crystal	case	method	remark	initial-state indium 1s core-electron binding energy minus its mean value in the film without defects [eV]	ΔEB(In 1s, initial state) with respect to the same site in the defect-free cell [eV]
low-density amorphous InGaZnO4 (4.75 g/cm³)	In atom (with a share of the trapped electrons; neighbours O at 2.12, 2.18 and 2.18 Å; nearest metal Zn at 2.49 Å; 4.74 Å from the defect) at interstitial H (charge -1; as a hydroxyl; nearest metals Zn at 2.4 Å, In at 2.7 Å, In at 2.8 Å, Zn at 2.9 Å and In at 2.9 Å)	r2SCAN	not checked against measurements; a learned potential made the glass; metals trap two of the electrons, and in HSE06 such forms are almost never as stable as charge +1; includes a lasting rearrangement of the glass; without the cell's charged background, about 0.2 eV higher per unit of positive charge; with the core hole its sign may differ	0.06	-0.40